We ran DFT (PBEsol) on orthorhombic Al4N3P in Pmm2, orthorhombic and found that its lowest Γ-point phonon frequency excluding acoustic modes (imaginary reported as negative) is 163.4 cm-1.
We ran r2SCAN meta-GGA on hexagonal Mo3Rh2Pt in P-6m2, hexagonal and found that its theoretical density is 12.91 g/cm³, its mean nearest-neighbour (NN) spacing is 2.722 Å, its a-axis length is 2.770 Å, its lattice parameter c is 13.33 Å and its avg. NN distance at the Pt site (12 neighbors) is 2.776 Å.
When triclinic CuAlCOCl4 in P-1, triclinic (uniaxial ε_[100] = +1%, ε⊥ = 0) is calculated with r²SCAN+D4, the E_strain is 0.131 meV per atom and the uniaxial stress (tension positive) is 0.175 GPa.
We ran r2SCAN meta-GGA on CaNiGa6 in P4/mmm and found that its electrical resistivity at 300 K is 14.2 μΩ-cm.
When PdCuAl2 in Fm-3m is calculated with r2SCAN meta-GGA, the ΔEf is -0.57 eV/atom.
When rhombohedral Bi2CrInO6 in R3, rhombohedral is calculated with PBEsol+SOC, the total magnetic moment per atom is 0.30 μB per atom.
When Y2S2BrI in Pmm2 is calculated with DFT-LDA, the calculated band gap is 2.36 eV.
When SrO2 in Cmcm (-1% uniaxial strain along [100]) is calculated with r2SCAN meta-GGA, the lowest Γ-point phonon frequency excluding acoustic modes (imaginary reported as negative) is 89.78 cm-1, the average high-frequency dielectric constant is 2.668 and the n∞ (orientational average) is 1.633.
We ran PET-MAD-S 1.6 (machine-learned potential) on AlGa2NAs2 in Imm2 and found that its Debye temperature from elastic wave velocities is 408.1 K.
When tetragonal Pd2PtCu in P4/mmm, tetragonal (in the Pd2PtAu lattice) is calculated with HSE06 hybrid DFT, the lowest Γ-point phonon frequency excluding acoustic modes (imaginary reported as negative) is 79.58 cm-1.
We ran DFT (PBEsol) on orthorhombic RbAgZnSe2 in Cmme, orthorhombic and found that its electron effective mass m* is 0.24 m₀.
We ran r2SCAN meta-GGA on monoclinic AlGaSSe2 in Cc, monoclinic and found that its orientationally averaged effective hole mass (harmonic average) is 0.505 m₀, its frequency of the highest optical mode at Γ in the computed cell is 482.6 cm-1 and its alloy formation enthalpy from the I41md parent compounds Ga2SSe2 and Al2SSe2 is 2.879 meV per atom.
When cubic Nb2MoRu in Fm-3m, cubic is calculated with DFT (PBEsol), the density of states within about 0.2 eV of the Fermi energy is 0.535 states/eV per atom and the average vF is 3.796 10⁵ m/s.
We ran DFT (PBEsol) on cubic niobium monosulfide (NbS) in Pm-3m, cubic and found that its density of states within about 0.2 eV of the Fermi energy is 0.498 states/eV per atom.
We ran MS-PBEl on monoclinic TaNbGaB in Cm, monoclinic and found that its ΔEf is -0.46 eV/atom.
When monoclinic Cu4SnGeS6 in Cm, monoclinic ((100) biaxial strain, ε∥ = +3%, ε⊥ = 0) is calculated with HSE06 hybrid DFT, the calculated min. direct gap is 0.608 eV, the E_strain is 16.89 meV per atom and the ⟨σ∥⟩ (tension positive) is 4.275 GPa.